Calculated properties

1. Cu substituting for W at the coincidence interface of tetragonal WSi2(110) with N-terminated TiN(111), one solute atom per 0.71 nm², matched at 4:9 surface cells, rotated by 0.2°, TiN strained by 1.2% and 0.4%: PBEsol (remark: not checked against measurements; an idealized interface, with no sites tried inside the TiN; the solute relaxes over 1 Å off that site) segregation energy at the most stable site, relative to a substitutional site in bulk WSi2 (negative = favorable segregation) -2.10 eV
2. hydroxylated monoclinic HfO2(-111), with 2.3 terminal OH and 2.3 bridging OH per nm², Hf atom (bonded to 4 O, and to 2 O of the surface) of intact adsorbed Hf(OiPr)4, coverage 0.57 per nm²: HSE06 ΔSCF on r2SCAN+rVV10 geometries (remark: its lab check passed, but had no case like this; less sure for a transition metal in a compound) Hf 4f7/2 relative binding energy (substrate line set to zero) -0.21 eV
3. baddeleyite (ZrO2), Ga replacing Zr next to N replacing O, charge +3, at a 3-fold site of O, C1 symmetry, local vibrational mode: the highest of 2, mainly a stretch of O-N: HSE06 at r2SCAN's lattice (remark: its lab check passed, but had no case like this) harmonic wavenumber 1330 cm^-1
4. rhombohedral ZnInGaO4 (R3m), vanadium replacing Ga, ordered model, q = +2, n_def = 1×10²⁰ cm⁻³, without phonon-carrier scattering: PBEsol (partly with r2SCAN force constants) + T-matrix and Boltzmann transport (remark: the same calculation in r2SCAN missed its lab check on dopants that give free carriers; the defect's scattering is probably a little low; the real, disordered material conducts heat much less well) mean inverse phonon lifetime at 0.5 THz from defect-induced force-constant changes alone 0.011 ns⁻¹
5. the transition state of the gas-phase reaction Ru(C2H5)Cp(CO)2 + Si(O)(OSiH3)2 → Ru(OSi(OSiH3)2(CH2CH3))Cp(CO)2, singlet path, step 2 of 2; second reactant: a molecular model of a silanone, which is an Si=O; surface modeled: silica: ωB97X-D3(BJ) Ru-C bond length (bond that breaks during the reaction) 3.30 angstrom, Mayer bond order (MBO) of the Ru–C bond cleaved during the reaction 0.04, r(Ru–O) for the bond made in the reaction 2.61 angstrom, bond order (Mayer) of the Ru–O bond formed on going from reactants to products 0.10, r(Si–C) for the bond made in the reaction 1.85 angstrom, bond order (Mayer) of the Si–C bond formed on going from reactants to products 1.14
6. hydrolysis of the Ge–O bond in the GeO2 cluster model Ge(OH)3-OGe(OH)3 by H2O in aqueous solution, 1 further explicit water, in pure water, associative path: LC-ωPBE-D3(BJ)/SMD//B3LYP-D4 (remark: this method missed its lab check) relative Gibbs energy of the pre-reactive complex (25 °C, separated reactants as zero) 13.8 kJ mol⁻¹, ΔG(INT) vs. separated reactants (adduct, 25 °C) 36.1 kJ mol⁻¹, ΔG‡ of TS2 (Ge–O scission with 2 H transfers, 25 °C) measured from the separated reactants 73.5 kJ mol⁻¹, relative Gibbs energy of the post-reaction complex (25 °C, separated reactants as zero) 19.3 kJ mol⁻¹
7. amorphous oxide with a metal composition of In:Ga:Zn = 3:1:1, O atom (neighbours Ga at 1.90 Å (which has 4 O), In at 2.15 Å (5 O), In at 2.32 Å (6 O), In at 2.32 Å (6 O); 2.04 Å from the defect) at an O vacancy (charge +2; the missing O was bonded to 2 In and 1 Ga; nearest metals Ga at 1.8 Å, In at 2.0 Å, In at 2.5 Å, In at 3.4 Å and Zn at 3.5 Å), spectrum broadened by 1 eV, photon energies calibrated using the experimental ZnO peak: r2SCAN with a full core hole (remark: not checked against measurements; a learned potential made the glass; includes a lasting rearrangement of the glass) cross section at the 1st of 3 maxima in the O K-edge NEXAFS spectrum 1.28 Mb, σ_peak (O K-edge, 2nd of 3 peaks) 0.79 Mb, O K-edge absorption cross section at the 3rd of 3 peaks 0.35 Mb
8. Ti diffusion along the coincidence interface of Rh(111) with Ta-terminated WC-type TaN(0001), matched at 16:13 surface cells, rotated by 13.9°, TaN strained by 1.5% and 1.5%: RPBE (remark: the same calculation in r2SCAN missed its lab check; an idealized interface) ΔE for moving the solute from its most stable bulk Rh site to the segregation site (negative = downhill) 0.15 eV
9. InGaZnO4 in the R3m structure with 6.25% Br occupancy of the O positions (dopant density 3.1×10²¹ cm⁻³), layered host with Ga and Zn in separate planes, neutral periodic dopants, site surrounded by 1 Ga and 3 Zn, undoped r2SCAN lattice kept, Wyckoff site symmetry 3m, no SOC: r2SCAN (remark: the same calculation in HSE06 missed its lab check; the structure may be peculiar to so small a cell) theoretical bandgap shift of the undoped host with the same number of added electrons and a uniform compensating background -0.003 eV, optical gap widening in a charged cell of the undoped host with as many extra electrons and a uniform positive background 1.999 eV, m*e,opt of the undoped host at matched carrier density with jellium compensation 0.656 m_e, unscreened ħω_p (undoped host, same electron count, jellium background) 2.54 eV
10. amorphous oxide with a metal composition of In:Ga:Zn = 1:1:2, O atom (neighbours Ga at 1.82 Å (which has 4 O), Zn at 1.95 Å (4 O), In at 2.11 Å (5 O)), melt-quench model no. 5, without defects, 1 eV smearing, energy calibration from the experimental ZnO peak position: r2SCAN with a full core hole (remark: not checked against measurements; a learned potential made the glass) cross section at the 1st of 3 maxima in the O K-edge NEXAFS spectrum 0.97 Mb, σ_peak (O K-edge, 2nd of 3 peaks) 0.87 Mb, O K-edge absorption cross section at the 3rd of 3 peaks 0.39 Mb
11. w-ZnS:Cd with Cd at 4.17% of cation sites, zero external stress, single Zn46Cd2S48 SQS cell, concerted ferroelectric switching via layered hexagonal geometry: HSE06 on r2SCAN+rVV10 geometries (remark: not checked against measurements) polarization reversal barrier 329.6 meV per formula unit
12. vacancy-compensated N-doped ZrO2 (monoclinic, P21/c) with 3.12% N on anion sites and 1.56% vacancies on O sites, sharing the in-plane lattice of the polar phase's (111) film at 0% biaxial strain, in the orientation where its own energy is lowest, Zr32O61N2 computational cell: HSE06 on r2SCAN+rVV10 geometries (remark: not checked against measurements; the monoclinic phase is strongly distorted) highest occupied energy level vs. that of the ferroelectric Pca2_1 film, aligned on the anions 0.10 eV, CBM relative to the polar Pca21 film's CBM, anion-aligned 0.12 eV
13. amorphous indium-gallium oxide (1:5 In:Ga), O atom (bonded to 2 In and 1 Ga at 1.84 to 2.17 Å), quenched structure 5, no defects: HSE06 on r2SCAN geometries (remark: such values missed their lab check; a learned potential made the glass) nuclear quadrupole coupling constant C_Q of ¹⁷O -3.25 MHz
14. β-Si3N4, Rh interstitial, charge 0, spin 1/2, about C1 symmetry, nucleus: N with 3 Si at 1.75 Å and 1 Rh at 2.38 Å, 2.38 Å from the atom with the most spin: DD-PBE0 on HSE06 geometries ¹⁴N isotropic hyperfine coupling constant 5.51 MHz, nitrogen-14 anisotropic hyperfine parameter (A∥ − a)/2 1.52 MHz, quadrupolar coupling constant CQ for nitrogen-14 -1.47 MHz, ∫(ρ↑ − ρ↓) dV over the atom's Voronoi cell 0.021 electrons
15. LiF(100) surface, ligand transfer F* + AlF(CH3)2 → CH3* + AlF2(CH3), which hands CH3 to a top Li atom (originally bonded to 5 F), surface unit cell of 1.18 nm²: HSE06-D3(BJ)//r2SCAN+rVV10 (remark: r2SCAN+rVV10 missed its lab check on barriers; no saddle was found) energy barrier from the adsorbed state 3.28 eV
16. interstitial H near the interface of Si2N2O on Si(001), 8.4 Å into the Si from interface 1, bonded to 2 Si at charge +1, bonded to 1 Si at charge -1: TASK (remark: one site in one model; a metastable level in HSE06; the same calculation in HSE06 missed its lab check) +1/0 CTL with respect to the VBM of Si 0.76 eV, 0/-1 CTL with respect to the VBM of Si 0.57 eV
17. the reaction CHCCHCCHO* → CHCCHCCO* + H* on Rh(100): harmonic transition-state theory on r2SCAN+rVV10//rev-vdW-DF2 (remark: the same calculation in rev-vdW-DF2 missed its lab check on barriers) base-10 logarithm of the forward reaction rate constant in s⁻¹ at 200 °C 4.3, base-10 logarithm of the forward reaction rate constant in s⁻¹ at 300 °C 6.0, base-10 logarithm of the forward reaction rate constant in s⁻¹ at 400 °C 7.2, 300 °C reverse rate constant per site at unit coverages, log10(k/s⁻¹) 4.3
18. HBr/SiO2(0001) (α-quartz, 2.8 molecules nm⁻² adsorbed on the clean siloxane-bridged surface), removal of one surface atom as H2O(g), surface unit cell of 1.44 nm²: rev-vdW-DF2//r2SCAN+rVV10 (remark: not checked against measurements; a rebuilt layer, which a real surface needn't reach; an upper bound) lowest removal energy found among the sites, with any ligands supplied by the surface 1.41 eV
19. HfZrO4 (Pc), La on Hf's site next to Ti on Hf's site, polar orthorhombic phase, Hf and Zr in alternate (001) planes, charge 0, spin 1/2, about C1 symmetry, nucleus: Zr with 7 O at 2.03 to 2.29 Å, 2.26 Å from the atom with the most spin: r2SCAN on HSE06 geometries (remark: not checked against measurements; a lower, rearranged state exists) quadrupole interaction constant eQV_zz/h for zirconium-91 -30.9 MHz
20. trigonal Pd2Al3 (P-3m1), freestanding (10-10) thin film (t = 1.17 nm), 10 atomic layers, Al-terminated on both sides, T = 300 K, transport along [1-210]: r2SCAN (remark: not checked against measurements) ballistic conductance per unit width at E − EF = -0.2 eV 6.74 G₀/nm, ballistic conductance per unit width at E − EF = -0.1 eV 6.60 G₀/nm, ballistic conductance per unit width at E − EF = +0.1 eV 6.65 G₀/nm, ballistic conductance per unit width at E − EF = +0.2 eV 7.64 G₀/nm
21. vacancy-compensated C-doped ZrO2 (monoclinic, P21/c) with 1.56% C on anion sites and 1.56% vacancies on O sites, σ = 0, Zr32CO62 supercell: r2SCAN+rVV10 monoclinic β angle 99.4 deg, V per cation 35.25 Å³
22. gas-phase pre-insertion complex of RhCl(PF3)2 and SiCl2 leading to Rh(SiCl3)(PF3)2, singlet state: ωB97X-D3(BJ) S − ΣS(free reactants) at 298 K, 1 bar -183.7 J/(mol K), length of the additional Rh-Cl bond between the two reactants 2.41 angstrom, Rh-Cl Mayer bond order (extra bond between the reactants) 0.50, Hirshfeld group charge Q of the atoms originating from the first reactant 0.11 e
23. beta-Ga2O3, Li replacing Ga, charge 0, spin 1, on the Ga site with 4 O at a mean 1.84 Å, about C1 symmetry, nucleus: Ga with 6 O at 1.93 to 2.06 Å, 2.02 Å from the atom with the most spin, mean of 2 alike: DD-PBE0 on HSE06 geometries (remark: the isotropic part lacks core polarization) ⁶⁹Ga isotropic hyperfine coupling -32.2 MHz, dipolar hyperfine coupling T(⁶⁹Ga) (A∥ = A_iso + 2T) -0.41 MHz
24. α-Al2O3 (R-3c), Cl on O's site next to Si on Al's site, charge +1, spin 1/2, about C1 symmetry: PBEsol on HSE06 geometries (remark: this charge is never the stable one) total spin population on the Al atoms 0.06 electrons, total spin population on the Cl atoms 0.11 electrons, total spin population on the O atoms 0.36 electrons, total spin population on the Si atoms 0.48 electrons
25. ZrCl4 on GaAs(110) with OH on all top Ga sites and H on all top As sites, one per site, coverage 0.74 per nm², reacted: split into ZrCl3 (on O) and Cl (on Ga), 1 Zr-Cl bond opened: HSE06-D3//r2SCAN+rVV10 (remark: not checked against measurements; the surface is metastable, as it has a lower form; other products may be lower) adsorption energy of the reacted state relative to the gas-phase molecule (negative if exothermic) -2.25 eV
26. Al(N(CH3)2)3Cl adsorbed on Al/Cu-terminated η2-CuAl(001) (axes b < c < a): r2SCAN+rVV10//rev-vdW-DF2 (remark: the same calculation in rev-vdW-DF2 missed its lab check) formation energy relative to Al(s), CH4(g), NH3(g), HCl(g) and H2(g) 0.21 eV
27. hexagonal BN, N-on-B antisite defect, spin magnetic moments of 1 and 0 μB in charge states +1 and 0, respectively: HSE06 + one-dimensional multiphonon theory (remark: such values missed their lab check badly, and real capture can be far faster) σp (direct multiphonon, 300 K, q = 0) 4.1e-19 cm², σp (direct multiphonon, 150 K, q = 0) 4.7e-19 cm², σp (direct multiphonon, 450 K, q = 0) 4.6e-19 cm², nonradiative hole capture coefficient at 300 K, direct multiphonon emission, for a centre initially in charge state 0 3.1e-12 cm³/s, activation energy of the hole capture cross section near 300 K for charge state 0 0.00 eV
28. near-interface C dangling bond (C_3 back-bonds) at SiO2/diamond(111), 0.7 Å into the diamond from interface 1, total charge 0, reaction: C• + H2O → C-OH + H: HISS (remark: one path at one site in one model; not checked against measurements) forward activation energy 3.48 eV, backward barrier 1.04 eV, reaction energy, ΔE 2.44 eV
29. substitutional Ni on the Sc site at the Al3Sc(111)/Ti(0001) coincidence interface, most stable site, one solute atom per 0.87 nm², matched at 1:4 surface cells, rotated by 0°, Ti strained by -1.6% and -1.6%: r2SCAN (remark: an idealized interface, with no sites tried inside the Ti) nearest Al neighbour distance from the Ni solute 2.55 angstrom, nearest Ti neighbour distance from the Ni solute 3.11 angstrom, Voronoi volume VV of solute Ni 15.5 Å³
30. Al(C2H5)3 adsorbed on Al-terminated γ-TiAl(110) precovered with 8.8 CH3 per nm², 1.37 nm² surface supercell: r2SCAN+rVV10//rev-vdW-DF2 (remark: the same calculation in rev-vdW-DF2 missed its lab check on clean surfaces; the surface itself rearranges; an adsorbed state may be short-lived; it may split as it lands; the layer has a lower arrangement that the search missed; the search may have missed a lower arrangement of the layer; may include a further rebuilding of the surface; the layer is metastable; the slab's lower magnetic state isn't used; it binds differently on the clean surface) weakening of adsorption relative to the clean surface (positive if weaker) 0.31 eV
31. one Sn interstitial in carbon-doped oxide (SiCOH) with a methyl-to-Si ratio of 1/3, q = 0, mean over supercells: PBEsol on r2SCAN geometries (remark: not checked against measurements; the glass is a bond-switching model; an electronic state is unsure) barrier for 10 Å migration out of its deepest site 1.87 eV
32. CO on the Si-precovered (14.5 atoms nm⁻²), Si-terminated tetragonal WSi2(112) surface, 1.24 nm² surface supercell: rev-vdW-DF2 (remark: the surface itself rearranges; the search may have missed a lower arrangement of the layer) smallest bond length between C of the adsorbate and Si of the surface 1.87 angstrom, smallest bond length between O of the adsorbate and Si of the surface 1.71 angstrom, C–O bond length in the adsorbate 1.49 angstrom